[DD-r²SCAN] zinc blende InP [F-43m], vacancy–vacancy complex (V_P–V_In), in its lowest form at each charge: transition level above valence band (+1/0) = 0.33 eV, pressure coefficient of the transition level's height above the valence band (+1/0) = -41 meV/GPa, pressure coefficient of the transition level's depth below the conduction band (+1/0) = 129 meV/GPa
[harmonic transition-state theory on RPBE//rev-vdW-DF2] the reaction Ni(iPr-dad)2* → Ni(CH3CH(CH2)NCHCHNCH(CH3)CH3)(iPr-dad)* + H* on Ni-terminated δ-Ni2Si(100) (axes b < a < c), iPr-dad: 1,4-diisopropyl-1,4-diazabutadiene (remark: the barrier may be too low, as DFT didn't follow the whole path; the reactant is unbound in this method, so this means little): log10 of the forward rate constant in s⁻¹ (200 °C) = 4.0, log10 of the forward rate constant in s⁻¹ (300 °C) = 5.5, log10 of the forward rate constant in s⁻¹ (400 °C) = 6.6
[ωB97M-V//ωB97X-D3(BJ)] gas-phase dissociative electron attachment e⁻ + GaMe2(dmp) → GaMe(dmp) + CH3⁻, dmp: 3-dimethylaminopropyl (remark: not checked against measurements): thermochemical threshold energy at 0 K = 3.30 eV
[HISS] H-occupied O vacancy in amorphous Ga-Zn oxide with Ga:Zn = 1:2, mean over sites (remark: a learned potential made the glass; not checked against measurements): lowest single-hop barrier (charge +1, from H on metal to a hydroxyl) = 1.59 eV, lowest single-hop barrier (charge +1, H moves among the metals) = 1.99 eV